Computed values

Sc₂Zr₂Co₂In₅ in P2/m, monoclinic / r2SCAN / shear modulus G 49 GPa / Young modulus 122 GPa
Mg₂Ir₆B in Fm-3m, cubic / r2SCAN / shear modulus G 109 GPa / Young modulus 286 GPa